Simulation summary

1. amorphous SiO2 with 4.1 OH per nm², Si(NCO)4 adsorbed, 1.45 nm² cell: r2SCAN+rVV10 (remark: not checked against measurements; one patch of a glass that a learned potential made; the reference surface relaxed to a lower form; the slab has a lower form) ΔE_ads for the molecularly adsorbed state (negative = stable) -1.14 eV